Simulation summary

- substitutional B on the Si site with added H near the SiO2/Si(001) interface, 0.6 Å into the Si from interface 1: HISS (remark: one site in one model; a metastable level in HSE06; the same calculation in HSE06 missed its lab check) -1/-2 CTL with respect to the VBM of Si 1.30 eV